Computed values

HSE06 at r2SCAN's lattice predicts that a defect pair of Cd incorporated on the Ga sublattice and O incorporated on the P sublattice in 3C-GaP (defect charge -2, Cs point symmetry) has a mean distance from O to 2 Ga neighbours (for the defect's O, 64-site cell, one k-point) of 1.864 Å.